Computed values

- wurtzite GaN with Hf on 18.8% of the cation sites and compensating vacancies on 6.25% of the cation sites, stress-free, one quasi-random Ga36Hf9N48 cell, single domain: r²SCAN+rVV10 (remark: not checked against measurements) piezoelectric constant e31 -0.42 C/m², piezoelectric constant e15 -0.28 C/m², piezoelectric constant e31,f of a clamped film -0.99 C/m²
- polar orthorhombic (Pca21) HfO2 with Ce on 37.5% of the cation sites, stress-free, one quasi-random Hf20Ce12O64 cell, single domain, axis 1 the long one and 3 along the polarization as counted from fluorite: r²SCAN+rVV10 (remark: not checked against measurements; the polar phase is strongly distorted) piezoelectric constant e31 2.86 C/m², piezoelectric constant e32 1.69 C/m², piezoelectric constant e15 0.11 C/m², piezoelectric constant e24 0.78 C/m²
- ZrO<sub>2</sub>:Si (Pca2₁, Si on 6.25% of cation sites), single-domain (001) epitaxial film at -3% in-plane biaxial strain, single Zr<sub>30</sub>Si<sub>2</sub>O<sub>64</sub> SQS, 1 ∥ long axis, 3 ∥ polarization defined relative to the fluorite phase: LDA (remark: not checked against measurements) piezoelectric constant e31 -0.33 C/m², piezoelectric constant e32 -1.87 C/m², piezoelectric constant e15 0.11 C/m², piezoelectric constant e24 0.93 C/m²
- Pca2₁ ZrO<sub>2</sub> with 6.25% Sr on cation sites, compensated by vacancies on 3.12% of O sites, single-domain (111) epitaxial film at -2% in-plane biaxial strain, single Zr<sub>30</sub>Sr<sub>2</sub>O<sub>62</sub> SQS, 1 ∥ long axis, 3 ∥ polarization defined relative to the fluorite phase: LDA (remark: not checked against measurements; the polar phase is strongly distorted) piezoelectric constant e31 0.11 C/m², piezoelectric constant e32 -1.59 C/m², piezoelectric constant e15 0.07 C/m², piezoelectric constant e24 0.82 C/m²
- yttrium- and silicon-doped Pca2_1 HfO<sub>2</sub> with the two dopants on 12.5% and 6.25% of the cation sites respectively and 3.12% of the O sites vacant for charge compensation, zero stress, single Hf<sub>26</sub>Y<sub>4</sub>Si<sub>2</sub>O<sub>62</sub> SQS, single domain, axis 1 ∥ long axis, axis 3 ∥ P (fluorite reference): r²SCAN+rVV10 (remark: not checked against measurements; the polar phase is strongly distorted) piezoelectric constant e31 -2.08 C/m², piezoelectric constant e32 -1.70 C/m², piezoelectric constant e15 -0.08 C/m², piezoelectric constant e24 0.68 C/m²
- Pca2₁ HfO<sub>2</sub> with 3.12% Sr on cation sites, compensated by vacancies on 1.56% of O sites, single-domain (111) epitaxial film at +3% in-plane biaxial strain, single Hf<sub>31</sub>SrO<sub>63</sub> SQS, 1 ∥ long axis, 3 ∥ polarization defined relative to the fluorite phase: LDA (remark: not checked against measurements) piezoelectric constant e31 -1.72 C/m², piezoelectric constant e32 -1.82 C/m², piezoelectric constant e15 -0.27 C/m², piezoelectric constant e24 0.85 C/m²
- polar orthorhombic (Pca21) Hf0.5Zr0.5O2 with Y on 6.25% of the cation sites, Ge on 3.12% of the cation sites and compensating vacancies on 1.56% of the O sites, stress-free, one quasi-random Zr15Hf14Y2GeO63 cell, single domain, axis 1 the long one and 3 along the polarization as counted from fluorite: HSE06 (remark: not checked against measurements) piezoelectric constant e31 -1.42 C/m², piezoelectric constant e32 -1.22 C/m², piezoelectric constant e15 -0.13 C/m², piezoelectric constant e24 0.60 C/m²
- Pca2₁ HfO<sub>2</sub> with 3.12% Ca on cation sites, compensated by vacancies on 1.56% of O sites, single-domain (001) epitaxial film at -3% in-plane biaxial strain, single Hf<sub>31</sub>CaO<sub>63</sub> SQS, 1 ∥ long axis, 3 ∥ polarization defined relative to the fluorite phase: r²SCAN+rVV10 (remark: not checked against measurements) piezoelectric constant e31 -0.47 C/m², piezoelectric constant e32 -1.65 C/m², piezoelectric constant e15 0.06 C/m², piezoelectric constant e24 0.78 C/m²
- Pca2₁ Hf<sub>0.5</sub>Zr<sub>0.5</sub>O<sub>2</sub> with 3.12% Ba on cation sites, compensated by vacancies on 1.56% of O sites, single-domain (111) epitaxial film at +3% in-plane biaxial strain, single Zr<sub>16</sub>Hf<sub>15</sub>BaO<sub>63</sub> SQS, 1 ∥ long axis, 3 ∥ polarization defined relative to the fluorite phase: PBEsol (remark: not checked against measurements) piezoelectric constant e31 -3.39 C/m², piezoelectric constant e32 -2.31 C/m², piezoelectric constant e15 -0.64 C/m², piezoelectric constant e24 0.57 C/m²
- HfO<sub>2</sub> (polar orthorhombic, No. 29) doped with Ga and Nb on 12.5% and 12.5% of the cation sites respectively, zero stress, single Hf<sub>24</sub>Ga<sub>4</sub>Nb<sub>4</sub>O<sub>64</sub> SQS, single domain, axis 1 ∥ long axis, axis 3 ∥ P (fluorite reference): PBEsol (remark: not checked against measurements) piezoelectric constant e31 -3.28 C/m², piezoelectric constant e32 -2.05 C/m², piezoelectric constant e15 -0.58 C/m², piezoelectric constant e24 0.85 C/m²
- polar orthorhombic (Pca21) ZrO2 with Gd on 12.5% of the cation sites and compensating vacancies on 3.12% of the O sites, (111) film at 0% biaxial strain, one quasi-random Zr28Gd4O62 cell, single domain, axis 1 the long one and 3 along the polarization as counted from fluorite: PBEsol (remark: not checked against measurements; a more distorted form of the stress-free polar phase is lower) piezoelectric constant e31 -0.15 C/m², piezoelectric constant e32 -1.00 C/m², piezoelectric constant e15 0.04 C/m², piezoelectric constant e24 0.88 C/m²
- Hf<sub>0.5</sub>Zr<sub>0.5</sub>O<sub>2</sub>:Si (Pca2₁, Si on 9.38% of cation sites), zero stress, single Zr<sub>15</sub>Hf<sub>14</sub>Si<sub>3</sub>O<sub>64</sub> SQS, single domain, axis 1 ∥ long axis, axis 3 ∥ P (fluorite reference): r²SCAN+rVV10 (remark: not checked against measurements) piezoelectric constant e31 -2.35 C/m², piezoelectric constant e32 -2.61 C/m², piezoelectric constant e15 -0.39 C/m², piezoelectric constant e24 1.11 C/m²
- Pca2₁ Hf<sub>0.5</sub>Zr<sub>0.5</sub>O<sub>2</sub> with 18.8% Sc on cation sites, compensated by vacancies on 4.69% of O sites, zero stress, single Hf<sub>13</sub>Zr<sub>13</sub>Sc<sub>6</sub>O<sub>61</sub> SQS, single domain, axis 1 ∥ long axis, axis 3 ∥ P (fluorite reference): r2SCAN (remark: not checked against measurements; the polar phase is strongly distorted; a more distorted form of the stress-free polar phase is lower) piezoelectric constant e31 1.20 C/m², piezoelectric constant e32 -0.65 C/m², piezoelectric constant e15 0.44 C/m², piezoelectric constant e24 1.10 C/m²
- polar Pca2₁ phase of ZrO<sub>2</sub> with 12.5 cat.% Y and compensating vacancies on 3.12% of O sites, the Y filling adjacent cation planes perpendicular to b in turn, fully relaxed Zr<sub>28</sub>Y<sub>4</sub>O<sub>62</sub> supercell, single-domain, x_1 along the long axis and x_3 along P, with P referenced to fluorite: LDA (remark: not checked against measurements; the polar phase is strongly distorted) piezoelectric constant e31 3.77 C/m², piezoelectric constant e32 0.10 C/m², piezoelectric constant e15 0.57 C/m², piezoelectric constant e24 1.20 C/m²
- Pca2₁ ZrO<sub>2</sub> with 3.12% Sr on cation sites, compensated by vacancies on 1.56% of O sites, single-domain (001) epitaxial film at -3% in-plane biaxial strain, single Zr<sub>31</sub>SrO<sub>63</sub> SQS, 1 ∥ long axis, 3 ∥ polarization defined relative to the fluorite phase: r²SCAN+rVV10 (remark: not checked against measurements) piezoelectric constant e31 -0.56 C/m², piezoelectric constant e32 -2.35 C/m², piezoelectric constant e15 0.00 C/m², piezoelectric constant e24 0.79 C/m²
- wz-Zn<sub>0.67</sub>Mg<sub>0.33</sub>O with Sn and compensating vacancies on 4.17% and 4.17% of the cation lattice sites, respectively, zero stress, one Zn<sub>28</sub>Mg<sub>16</sub>Sn<sub>2</sub>O<sub>48</sub> special quasirandom structure (SQS), single-domain: r2SCAN (remark: not checked against measurements) piezoelectric constant e31 -0.48 C/m², piezoelectric constant e15 -0.37 C/m², piezoelectric constant e31,f of a clamped film -2.39 C/m²
- polar o-phase of Hf<sub>0.5</sub>Zr<sub>0.5</sub>O<sub>2</sub> (Pca2₁), single-domain (001) epitaxial film at -3% in-plane biaxial strain, single Hf<sub>16</sub>Zr<sub>16</sub>O<sub>64</sub> SQS, 1 ∥ long axis, 3 ∥ polarization defined relative to the fluorite phase: r2SCAN (remark: not checked against measurements) piezoelectric constant e31 -0.75 C/m², piezoelectric constant e32 -1.79 C/m², piezoelectric constant e15 0.00 C/m², piezoelectric constant e24 0.88 C/m²
- Pca2₁ Hf<sub>0.5</sub>Zr<sub>0.5</sub>O<sub>2</sub> with 12.5% La on cation sites, compensated by vacancies on 3.12% of O sites, single-domain (111) epitaxial film at 0% in-plane biaxial strain, single Hf<sub>14</sub>Zr<sub>14</sub>La<sub>4</sub>O<sub>62</sub> SQS, 1 ∥ long axis, 3 ∥ polarization defined relative to the fluorite phase: LDA (remark: not checked against measurements; the polar phase is strongly distorted) piezoelectric constant e31 0.00 C/m², piezoelectric constant e32 -1.44 C/m², piezoelectric constant e15 0.25 C/m², piezoelectric constant e24 0.73 C/m²
- wz-Al<sub>0.75</sub>Sc<sub>0.25</sub>N with Zr and compensating vacancies on 6.25% and 2.08% of the cation lattice sites, respectively, (0001) film, equibiaxial strain +3%, one SQS realization (Al<sub>32</sub>Sc<sub>12</sub>Zr<sub>3</sub>N<sub>48</sub>), single polarization domain: PBEsol (remark: not checked against measurements) piezoelectric constant e31 -0.72 C/m², piezoelectric constant e15 -0.06 C/m², piezoelectric constant e31,f of a clamped film -4.63 C/m²
- Pca2₁ ZrO<sub>2</sub> with 6.25% Y on cation sites, compensated by vacancies on 1.56% of O sites, single-domain (001) epitaxial film at -3% in-plane biaxial strain, single Zr<sub>30</sub>Y<sub>2</sub>O<sub>63</sub> SQS, 1 ∥ long axis, 3 ∥ polarization defined relative to the fluorite phase: r2SCAN (remark: not checked against measurements) piezoelectric constant e31 -0.22 C/m², piezoelectric constant e32 -2.07 C/m², piezoelectric constant e15 0.08 C/m², piezoelectric constant e24 0.90 C/m²
- polar orthorhombic (Pca21) Hf0.5Zr0.5O2 with Y on 12.5% of the cation sites, Ce on 6.25% of the cation sites and compensating vacancies on 3.12% of the O sites, stress-free, one quasi-random Hf13Zr13Y4Ce2O62 cell, single domain, axis 1 the long one and 3 along the polarization as counted from fluorite: PBEsol (remark: not checked against measurements; the polar phase is strongly distorted; a more distorted form of the stress-free polar phase is lower) piezoelectric constant e31 0.63 C/m², piezoelectric constant e32 -0.24 C/m², piezoelectric constant e15 0.18 C/m², piezoelectric constant e24 0.92 C/m²
- Pca2₁ ZrO<sub>2</sub> with 6.25% Gd on cation sites, compensated by vacancies on 1.56% of O sites, single-domain (111) epitaxial film at +2% in-plane biaxial strain, single Zr<sub>30</sub>Gd<sub>2</sub>O<sub>63</sub> SQS, 1 ∥ long axis, 3 ∥ polarization defined relative to the fluorite phase: r2SCAN (remark: not checked against measurements) piezoelectric constant e31 -2.14 C/m², piezoelectric constant e32 -1.98 C/m², piezoelectric constant e15 -0.19 C/m², piezoelectric constant e24 0.92 C/m²
- Pca2₁ ZrO<sub>2</sub> with 12.5% Sb on cation sites, compensated by vacancies on 3.12% of O sites, zero stress, single Zr<sub>28</sub>Sb<sub>4</sub>O<sub>62</sub> SQS, single domain, axis 1 ∥ long axis, axis 3 ∥ P (fluorite reference): r2SCAN (remark: not checked against measurements) piezoelectric constant e31 -1.71 C/m², piezoelectric constant e32 -5.34 C/m², piezoelectric constant e15 -0.64 C/m², piezoelectric constant e24 0.66 C/m²
- ZrO<sub>2</sub>:Si in the polar orthorhombic phase at 12.5% cation substitution, the dopants filling adjacent (100) cation planes in turn, fully relaxed Zr<sub>28</sub>Si<sub>4</sub>O<sub>64</sub> supercell, single-domain, x_1 along the long axis and x_3 along P, with P referenced to fluorite: r²SCAN+rVV10 (remark: not checked against measurements) piezoelectric constant e31 -0.60 C/m², piezoelectric constant e32 -1.66 C/m², piezoelectric constant e15 -0.03 C/m², piezoelectric constant e24 0.97 C/m²
- wurtzite ZnO with Y on 8.33% of the cation sites and compensating vacancies on 4.17% of the cation sites, stress-free, one quasi-random Zn42Y4O48 cell, single domain: LDA (remark: not checked against measurements) piezoelectric constant e31 -0.86 C/m², piezoelectric constant e15 -0.66 C/m², piezoelectric constant e31,f of a clamped film -1.40 C/m²
- Pca2₁ Hf<sub>0.5</sub>Zr<sub>0.5</sub>O<sub>2</sub> with 12.5% In on cation sites, compensated by vacancies on 3.12% of O sites, zero stress, single Hf<sub>14</sub>Zr<sub>14</sub>In<sub>4</sub>O<sub>62</sub> SQS, single domain, axis 1 ∥ long axis, axis 3 ∥ P (fluorite reference): r2SCAN (remark: not checked against measurements) piezoelectric constant e31 -0.88 C/m², piezoelectric constant e32 -1.43 C/m², piezoelectric constant e15 0.00 C/m², piezoelectric constant e24 0.64 C/m²
- polar orthorhombic (Pca21) ZrO2 with Ba on 3.12% of the cation sites and compensating vacancies on 1.56% of the O sites, (001) film at -3% biaxial strain, one quasi-random Zr31BaO63 cell, single domain, axis 1 the long one and 3 along the polarization as counted from fluorite: r²SCAN+rVV10 (remark: not checked against measurements) piezoelectric constant e31 -0.66 C/m², piezoelectric constant e32 -2.30 C/m², piezoelectric constant e15 -0.02 C/m², piezoelectric constant e24 0.79 C/m²
- Pca2₁ Hf<sub>0.5</sub>Zr<sub>0.5</sub>O<sub>2</sub> with 12.5% Sc on cation sites, compensated by vacancies on 3.12% of O sites, single-domain (111) epitaxial film at -2% in-plane biaxial strain, single Hf<sub>14</sub>Zr<sub>14</sub>Sc<sub>4</sub>O<sub>62</sub> SQS, 1 ∥ long axis, 3 ∥ polarization defined relative to the fluorite phase: PBEsol (remark: not checked against measurements; the polar phase is strongly distorted) piezoelectric constant e31 1.87 C/m², piezoelectric constant e32 -2.00 C/m², piezoelectric constant e15 0.39 C/m², piezoelectric constant e24 1.25 C/m²
- wurtzite AlN with Ca on 33.3% of the cation sites and Ta on 16.7% of the cation sites, stress-free, one quasi-random Al24Ca16Ta8N48 cell, single domain: PBEsol (remark: not checked against measurements) piezoelectric constant e31 -0.41 C/m², piezoelectric constant e15 -0.27 C/m², piezoelectric constant e31,f of a clamped film -2.15 C/m²
- polar orthorhombic (Pca21) ZrO2 with Al on 6.25% of the cation sites and compensating vacancies on 1.56% of the O sites, (111) film at 0% biaxial strain, one quasi-random Zr30Al2O63 cell, single domain, axis 1 the long one and 3 along the polarization as counted from fluorite: PBEsol (remark: not checked against measurements) piezoelectric constant e31 -1.29 C/m², piezoelectric constant e32 -2.13 C/m², piezoelectric constant e15 -0.24 C/m², piezoelectric constant e24 1.07 C/m²
- wurtzite AlN with 41.7% Sc on the cation sublattice, (0001) film, equibiaxial strain -1%, one SQS realization (Al<sub>28</sub>Sc<sub>20</sub>N<sub>48</sub>), single polarization domain: LDA (remark: not checked against measurements) piezoelectric constant e31 -0.86 C/m², piezoelectric constant e15 -0.27 C/m², piezoelectric constant e31,f of a clamped film -3.52 C/m²
- Pca2₁ ZrO<sub>2</sub> with 6.25% Ba on cation sites, compensated by vacancies on 3.12% of O sites, single-domain (001) epitaxial film at -2% in-plane biaxial strain, single Zr<sub>30</sub>Ba<sub>2</sub>O<sub>62</sub> SQS, 1 ∥ long axis, 3 ∥ polarization defined relative to the fluorite phase: LDA (remark: not checked against measurements) piezoelectric constant e31 -0.64 C/m², piezoelectric constant e32 -2.26 C/m², piezoelectric constant e15 -0.02 C/m², piezoelectric constant e24 0.64 C/m²